DFT results

Q: What does r2SCAN+rVV10 give for one NH3 molecule in TiSi<sub>2</sub>O<sub>6</sub> glass (most stable location in one simulation box, center-to-nearest-atom distance in undisturbed glass: 2.3 Å, shortest contact: H···O 1.78 Å) (remark: not checked against measurements; a learned potential made the glass; bonds of the glass change; counted from a lower form of the glass)?
A: The insertion energy (from the gas phase, negative when bound) is -1.38 eV and the zero-point energy (ZPE) contribution to the energy of solution is 0.15 eV.

Task: estimate the PBEsol on r2SCAN geometries result for cadmium replacing carbon (Cd<sub>C</sub>) in MoC [P-6m2] (Δμ<sub>i</sub> ≤ 0 and vacancy E<sub>f</sub> ≥ 0 as the only bounds on the rich limits, no limits from other compounds) (remark: not checked against measurements).
Answer: solution energy of Cd under Mo-rich conditions, relative to bulk Cd 9.08 eV and solution energy of Cd under C-rich conditions, relative to bulk Cd 9.53 eV

Q: What does r2SCAN give for substitutional C at the O site with added H near the interface between amorphous Al<sub>2</sub>O<sub>3</sub> and bixbyite In<sub>2</sub>O<sub>3</sub>(001) (at a depth of 6.2 Å from interface 1 in bixbyite In<sub>2</sub>O<sub>3</sub>) (remark: one site in one model; includes a wider rearrangement of the stack; an unsure charge correction; its depth differs with its charge; the passivant doesn't stay bonded at the defect; not checked against measurements)?
A: The E<sub>b</sub>(H) (isolated-atom reference, E<sub>F</sub> = E<sub>V</sub> of bixbyite In<sub>2</sub>O<sub>3</sub>, positive if bound) is 3.41 eV and the BE w.r.t. free H atom (positive = bound, midgap E<sub>F</sub> in bixbyite In<sub>2</sub>O<sub>3</sub>) is 2.57 eV.

Q: What does r2SCAN give for an O atom (neighbours Ga at 1.86 Å (which has 4 O), Ga at 1.98 Å (6 O), In at 2.19 Å (6 O); 2.5 Å from the defect) at interstitial H (charge -1; as H on metal; nearest metals In at 1.8 Å, Zn at 2.5 Å, Ga at 2.9 Å, In at 3.1 Å and Ga at 3.1 Å) in amorphous phase of InGaZnO<sub>4</sub> (3 K/ps quench) (remark: not checked against measurements; a learned potential made the glass; usually not the lowest form at this charge; includes a lasting rearrangement of the glass; without the cell's charged background, about 0.2 eV higher per unit of positive charge; with the core hole its sign may differ)?
A: The initial-state chemical shift of the O 1s binding energy from its mean in the defect-free film is -0.46 eV and the O 1s binding energy shift without final-state effects, relative to the same atom in the absence of the defect is -0.89 eV.